1. CuHg2InTeS3 (P1), on the lattice of CuHg2GaTeS3: r2SCAN softest optical mode frequency at q = 0 (negative if unstable) 24.08 cm-1